Computed values

NiGe$_{2}$ (nickel digermanide) (space group C2/m)
functional: r2SCAN
reflectance (450 nm): 56 %
reflectance (550 nm): 59 %
reflectance (633 nm): 63 %
reflectance (650 nm): 63 %

Cu$_{4}$Ge$_{2}$La$_{3}$ (space group C2/m)
functional: r2SCAN
reflectance (450 nm): 41 %
reflectance (550 nm): 45 %
reflectance (633 nm): 52 %
reflectance (650 nm): 53 %